First-principles data

Calculations on cubic AlMnPdRu [F-43m, No. 216] with HSE06 (remark: not the ground state) yield an average DOS within approximately ±0.2 eV of the Fermi level of 0.388 states/eV per atom, a spin polarisation of the electronic states near the Fermi level of 35.89 %, a Voigt–Reuss–Hill shear modulus of 90.29 GPa, a polycrystalline Young's modulus (Hill) of 230.6 GPa, a C11 of 270.8 GPa and a C12 of 123.4 GPa.
Calculations on tetragonal GeMgS4Zn [I-4, No. 82] with r²SCAN yield an ε_s of 7.9.
With PBEsol, we obtain for hexagonal CuO2Sn [P63/mmc, No. 194] a C13 of 95.51 GPa, a C33 of 355.7 GPa, a C44 of 34.66 GPa, a Poisson's ratio (Voigt–Reuss–Hill average) of 0.367, a polycrystalline longitudinal elastic wave velocity v_l of 5.298 km/s and a polycrystalline transverse sound velocity of 2.428 km/s.
With r²SCAN, we obtain for monoclinic Pb3S5SeSn3 [Cm, No. 8] (+0.75% equibiaxial strain in (100)) a lowest Γ-point phonon frequency excluding acoustic modes (imaginary reported as negative) of 38.80 1/cm.
With PET-MAD-S 1.6 (machine-learned potential), we obtain for trigonal C6NbSi5 [P3m1, No. 156] an E_form of -0.22 eV per atom.
Calculations on rhombohedral Cd7S5Se2 [R3m, No. 160] with PBEsol yield a harmonic average of the effective mass of holes over crystal directions of 0.285 m_0, a Voigt–Reuss–Hill shear modulus of 16.92 GPa, a polycrystalline Young's modulus (Hill) of 46.29 GPa, a C11 of 86.46 GPa and a C12 of 46.66 GPa.
With HSE06, we obtain for tetragonal AuTiZn2 [P4/mmm, No. 123] a C13 of 92.36 GPa, a C33 of 155.2 GPa, a C44 of 66.17 GPa and a Poisson's ratio (Voigt–Reuss–Hill average) of 0.340.
With PET-OMat-S (machine-learned potential), we obtain for cubic Al4CuRh3 [Im-3m, No. 229] an E_form of -0.85 eV per atom.
Calculations on orthorhombic CdMnTe2 [Pmm2, No. 25] with PBE0 (remark: not the ground state) yield a V/N of 34.0 Å³/atom.
With r²SCAN, we obtain for monoclinic AgAl2IS3 [Cm, No. 8] a V/N of 24.6 Å³/atom.
With r²SCAN, we obtain for cubic AlCs2F6Na [Fm-3m, No. 225] (ε_biax = +2% in the (001) plane, all other strains zero) a lowest Γ-point phonon frequency excluding acoustic modes (imaginary reported as negative) of 80.43 1/cm.
With r²SCAN, we obtain for rhombohedral C2MoTi [R3m, No. 160] a lowest Γ-point phonon frequency excluding acoustic modes (imaginary reported as negative) of 220.1 1/cm.